formula; space group; system; functional; remark; formation enthalpy [eV atom⁻¹]; experiment
Hf4InGaC2; R-3m; 1 + 1 superlattice; HSE06; -; -0.8; -
Au2 Ba2 Ga1 Sn1; Pmc21; superlattice, 1/1 stacking; LDA; doubtful: it includes the strain energy of another functional's geometry; -0.7; -
Ag1 Ca1 Cu1 Sb2 Sr3; Pm; superlattice, 2/2 stacking; mBEEF; doubtful: it includes the strain energy of another functional's geometry; -0.7; -
N1 Ti1; P-62m; -; PBEsol; -; -1.5; N1 Ti1 (Fm-3m): formation enthalpy = -80 kcal/mol (298 K)
ordered Pd2Al1.5Ga1.5; P2/c; superlattice, 2/2 stacking; PET-OMat-S (machine-learned potential); -; -0.6; -
Ag3 Au3 Sn2; Pmm2; superlattice, 1/1 stacking; PET-MAD-S 1.6 (machine-learned potential); -; 0.0; -
KRbBr2F2; Cmmm; 1 + 1 superlattice; TM; doubtful: it includes the strain energy of another functional's geometry; -1.9; -
Co2 In1 Nb2; P4/mbm; -; MACE-MPA-0 (machine-learned potential); -; -0.1; -
B2 Co1 Pd1; P21/c; superlattice, 2/2 stacking; r²SCAN; -; 0.0; -
Ca2 In1 Ir1 Pd1; Pmmn; superlattice, 2/2 stacking; r²SCAN; -; -0.7; -
Ti4IrCu; P4/mmm; -; PBEsol; -; -0.4; -
Ge2 Ta3 Ti3; R32; superlattice, 1/1 stacking; PET-MAD-S 1.6 (machine-learned potential); -; -0.3; -